{"formula": "HCOOH adsorbed on Mo(110) precovered with 2.3 (EtCp) per nm²", "case": "1.75 nm² cell", "xc": "RPBE//rev-vdW-DF2", "remark": "the same calculation in rev-vdW-DF2 missed its lab check on clean surfaces", "chemisorption or physisorption energy (negative if bound) [eV]": -0.42}
{"formula": "O-precovered Ru(0001) (9.8 O per nm²) with adsorbed CH3CH(CH3)OH", "case": "surface cell area 1.02 nm²", "xc": "r2SCAN+rVV10//rev-vdW-DF2", "remark": "the same calculation in rev-vdW-DF2 missed its lab check on clean surfaces", "chemisorption or physisorption energy (negative if bound) [eV]": -1.46, "ΔΔE_ads vs. clean surface (positive = weaker binding) [eV]": -0.36}
{"formula": "Hf(NEtMe)4 adsorbed on a free monolayer of WS2", "case": "associative (non-dissociative) adsorption at 0.72 nm⁻²", "xc": "RPBE-D3//r2SCAN+rVV10", "remark": "not checked against measurements", "E_slab+ads − E_slab − E_ads,free [eV]": -1.00}
{"formula": "SiH3CH3 on Si-terminated NiSi2(111) with 5.2 preadsorbed CH3 per nm²", "case": "surface cell area 1.15 nm²", "xc": "r2SCAN+rVV10//rev-vdW-DF2", "remark": "the same calculation in rev-vdW-DF2 missed its lab check on clean surfaces", "chemisorption or physisorption energy (negative if bound) [eV]": -0.30, "ΔΔE_ads vs. clean surface (positive = weaker binding) [eV]": -0.02}
{"formula": "adsorption system of HCOOH on hydroxylated HfO2(001) (monoclinic phase), 7.6 bridging OH nm^-2", "case": "associative (non-dissociative) adsorption at 0.95 nm⁻²", "xc": "rev-vdW-DF2//r2SCAN+rVV10", "remark": "not checked against measurements; at best metastable, as a reacted form is lower in r2SCAN+rVV10", "E_slab+ads − E_slab − E_ads,free [eV]": -1.10}
{"formula": "adsorbed CH3CH2I on Rh(111) with preadsorbed PF3 at 3.0 per nm²", "case": "surface cell area 1.01 nm²", "xc": "optB88-vdW//rev-vdW-DF2", "remark": "the same calculation in rev-vdW-DF2 missed its lab check on clean surfaces", "chemisorption or physisorption energy (negative if bound) [eV]": -1.47, "ΔΔE_ads vs. clean surface (positive = weaker binding) [eV]": -0.15}
{"formula": "O3 adsorbed on α-cristobalite SiO2(101) with 4.9 NH2 per nm²", "case": "associative (non-dissociative) adsorption at 0.61 nm⁻²", "xc": "HSE06-D3//r2SCAN+rVV10", "remark": "not checked against measurements; the surface is metastable, as it has a lower form; at best metastable, as a reacted form is lower in r2SCAN+rVV10", "E_slab+ads − E_slab − E_ads,free [eV]": -0.17}
{"formula": "CoF2 on the Co/Si-terminated (110) surface of CoSi2", "xc": "optB88-vdW//rev-vdW-DF2", "remark": "the same calculation in rev-vdW-DF2 missed its lab check; some starts fell apart, so it may be short-lived", "chemisorption or physisorption energy (negative if bound) [eV]": -2.67, "formation energy w.r.t. Co(s) + HF(g) + H2(g) [eV]": -0.43}
{"formula": "CH3 adsorbed on Al/Rh-terminated RhAl(110) precovered with 5.9 Al(CH3) per nm²", "case": "1.01 nm² cell", "xc": "r2SCAN+rVV10//rev-vdW-DF2", "remark": "the same calculation in rev-vdW-DF2 missed its lab check on clean surfaces; the layer rearranges into a higher form than its reference, and a lower one may exist", "chemisorption or physisorption energy (negative if bound) [eV]": -1.11, "ΔΔE_ads vs. clean surface (positive = weaker binding) [eV]": 0.80}
{"formula": "CH3 adsorbed on Al/Co-terminated CoAl(110) precovered with 7.7 Al(CH3) per nm²", "case": "0.91 nm² cell", "xc": "r2SCAN+rVV10//rev-vdW-DF2", "remark": "the same calculation in rev-vdW-DF2 missed its lab check on clean surfaces; the slab's lower magnetic state isn't used", "chemisorption or physisorption energy (negative if bound) [eV]": -0.59, "ΔΔE_ads vs. clean surface (positive = weaker binding) [eV]": 1.73}
{"formula": "HNMe2 adsorbed on Ge(111), with one H on each top Ge atom", "case": "coverage 0.80 per nm², intact", "xc": "HSE06-D3//r2SCAN+rVV10", "remark": "not checked against measurements", "E_slab+ads − E_slab − E_ads,free [eV]": -0.32}
{"formula": "ZrCl4 adsorbed on bare rutile-phase GeO2(110)", "case": "associative (non-dissociative) adsorption at 0.93 nm⁻²", "xc": "HSE06-D3//r2SCAN+rVV10", "remark": "not checked against measurements; depends on the slab's thickness", "E_slab+ads − E_slab − E_ads,free [eV]": -2.56}
{"formula": "BH3 adsorbed on bare cubic TaN(100), distorted", "case": "coverage 0.65 per nm², intact", "xc": "vdW-DF2", "remark": "the same calculation in r2SCAN+rVV10 missed its lab check; the clean slab has a lower form in this method; the thin slab distorts; counts from the monomer, though the vapour can be largely dimers; the surface is metastable, as it has a lower form", "E_slab+ads − E_slab − E_ads,free [eV]": -1.94}
{"formula": "Co(iPr-amd)2 adsorbed on Co/Si-terminated CoSi(100) precovered with 5.1 Cl per nm²", "case": "1.56 nm² cell, iPr-amd: N,N'-diisopropylacetamidinate", "xc": "rev-vdW-DF2", "remark": "this method missed its lab check on clean surfaces; includes a transfer of charge that depends on the cell, and is probably overstated", "chemisorption or physisorption energy (negative if bound) [eV]": -1.72}
{"formula": "SiMe3(NHSiMe3) adsorbed on hydroxylated hexagonal La2O3(0001), with 10.0 OH per nm²", "case": "associative (non-dissociative) adsorption at 0.83 nm⁻²", "xc": "rev-vdW-DF2//r2SCAN+rVV10", "remark": "not checked against measurements; one of several forms of this termination; the surface is metastable, as it has a lower form; a bond of the surface opens", "E_slab+ads − E_slab − E_ads,free [eV]": -0.87}
{"formula": "W(NtBu)2(NMe2)2 adsorbed on hydroxylated wurtzite ZnO(0001), with 5.6 bridging OH per nm²", "case": "associative (non-dissociative) adsorption at 0.69 nm⁻²", "xc": "r2SCAN+rVV10", "remark": "not checked against measurements; the slab has an unscreened polarization field; a bond of the surface opens", "E_slab+ads − E_slab − E_ads,free [eV]": -2.64}
{"formula": "SiMe3(NHSiMe3) adsorbed on bare Cu(100)", "case": "coverage 0.99 per nm², intact", "xc": "vdW-DF2", "remark": "the same calculation in r2SCAN+rVV10 missed its lab check", "E_slab+ads − E_slab − E_ads,free [eV]": -0.61}
{"formula": "SiHCl3(ads) on the mixed Ni–Si termination of NiSi(010) (unit cell edges b < a < c)", "xc": "r2SCAN+rVV10//rev-vdW-DF2", "remark": "the same calculation in rev-vdW-DF2 missed its lab check; some starts fell apart, so it may be short-lived", "chemisorption or physisorption energy (negative if bound) [eV]": -1.24, "formation energy referenced to gas-phase HCl, SiH4 and H2 [eV]": -3.78}
{"formula": "CHF3 adsorbed on GaN(0001) with NH2 on 3/4 of the top Ga atoms and NH3 on the remaining 1/4", "case": "associative (non-dissociative) adsorption at 0.95 nm⁻²", "xc": "RPBE-D3//r2SCAN+rVV10", "remark": "not checked against measurements; the slab has an unscreened polarization field", "E_slab+ads − E_slab − E_ads,free [eV]": -0.21}
{"formula": "Ti(CH3CH(CH3)O)4 adsorbed on Si-terminated C54-TiSi2(111) precovered with 7.7 Cl per nm²", "case": "surface cell area 1.82 nm²", "xc": "rev-vdW-DF2", "remark": "this method missed its lab check on clean surfaces; the surface itself rearranges; an adsorbed state may be short-lived; may include a further rebuilding of the surface", "chemisorption or physisorption energy (negative if bound) [eV]": -0.78}
{"formula": "Si2H6 on Si-terminated TaSi2(10-12) with 7.9 preadsorbed CH3 per nm²", "case": "surface cell area 1.53 nm²", "xc": "r2SCAN+rVV10//rev-vdW-DF2", "remark": "the same calculation in rev-vdW-DF2 missed its lab check on clean surfaces; the surface itself rearranges; an adsorbed state may be short-lived; it may split as it lands; the layer has a lower arrangement that the search missed", "chemisorption or physisorption energy (negative if bound) [eV]": -0.30}
{"formula": "Al(CH3)ClF on the Al/Ru-terminated (110) surface of RuAl", "xc": "rev-vdW-DF2", "remark": "this method missed its lab check", "chemisorption or physisorption energy (negative if bound) [eV]": -1.95, "energy of formation from Al(s), CH4(g), HCl(g), HF(g) and H2(g) [eV]": -3.74}
{"formula": "cyclo[C(CCH2)CHCHCHCH] adsorbed on Ru/Si-terminated CsCl-type RuSi(110) precovered with 14.4 Si per nm²", "case": "surface cell area 0.97 nm²", "xc": "r2SCAN+rVV10//rev-vdW-DF2", "remark": "the same calculation in rev-vdW-DF2 missed its lab check on clean surfaces", "chemisorption or physisorption energy (negative if bound) [eV]": -2.69, "ΔΔE_ads vs. clean surface (positive = weaker binding) [eV]": 0.20}
{"formula": "EtCOOH adsorbed on Si(111), with one H on each top Si atom", "case": "coverage 0.87 per nm², intact", "xc": "HSE06-D3//r2SCAN+rVV10", "remark": "not checked against measurements", "E_slab+ads − E_slab − E_ads,free [eV]": -0.31}
{"formula": "B2H6* on rutile TiO2(110) chlorinated with 2.6 on-top and 2.6 bridging Cl per nm²", "case": "associative (non-dissociative) adsorption at 0.87 nm⁻²", "xc": "HSE06-D3//r2SCAN+rVV10", "remark": "not checked against measurements; depends on the slab's thickness; at best metastable, as a reacted form is lower in r2SCAN+rVV10", "E_slab+ads − E_slab − E_ads,free [eV]": -0.73}
{"formula": "OH adsorbed on bare amorphous Al2O3", "case": "coverage 0.90 per nm², intact", "xc": "r2SCAN+rVV10", "remark": "not checked against measurements; one small patch, and a learned potential made the glass; a bond of the surface opens", "E_slab+ads − E_slab − E_ads,free [eV]": -2.26}
{"formula": "N2H4 on the methylcyclopentadienyl-modified Ir(211) slab (initial MeCp surface density 1.6 per nm²)", "case": "surface cell area 1.82 nm²", "xc": "optB88-vdW//rev-vdW-DF2", "remark": "the same calculation in rev-vdW-DF2 missed its lab check on clean surfaces", "chemisorption or physisorption energy (negative if bound) [eV]": -1.59}
{"formula": "N2H4 adsorbed on fluorinated bixbyite In2O3(111), with 3.4 bridging F per nm²", "case": "coverage 0.56 per nm², intact", "xc": "RPBE-D3//r2SCAN+rVV10", "remark": "not checked against measurements", "E_slab+ads − E_slab − E_ads,free [eV]": -1.38}
{"formula": "AlH(CH3)2 adsorbate on the aluminum-terminated (110) face of Al3Ti already covered by 17.1 additional aluminum atoms per square nanometer", "case": "surface cell area 1.4 nm²", "xc": "r2SCAN+rVV10//rev-vdW-DF2", "remark": "the same calculation in rev-vdW-DF2 missed its lab check on clean surfaces", "chemisorption or physisorption energy (negative if bound) [eV]": -1.31}
{"formula": "Ti(OiPr)4 adsorbed on bare In0.5Ga0.5As(110)", "case": "associative (non-dissociative) adsorption at 0.51 nm⁻²", "xc": "RPBE-D3//r2SCAN+rVV10", "remark": "the same calculation in r2SCAN+rVV10 missed its lab check; the alloy is an ordered stand-in", "E_slab+ads − E_slab − E_ads,free [eV]": -1.27}
{"formula": "Al(CH3CH(CH2)CH3)3 adsorbed on Al/Ni-terminated NiAl(110) precovered with 1.2 acac per nm²", "case": "1.64 nm² cell, acac: acetylacetonate", "xc": "rev-vdW-DF2", "remark": "this method missed its lab check on clean surfaces", "chemisorption or physisorption energy (negative if bound) [eV]": -1.31}
{"formula": "SiBr2 adsorbed on Mo/Si-terminated tetragonal MoSi2(110)", "xc": "optB88-vdW//rev-vdW-DF2", "remark": "the same calculation in rev-vdW-DF2 missed its lab check; some starts fell apart, so it may be short-lived", "chemisorption or physisorption energy (negative if bound) [eV]": -3.01, "formation energy referenced to gas-phase HBr, SiH4 and H2 [eV]": -3.28}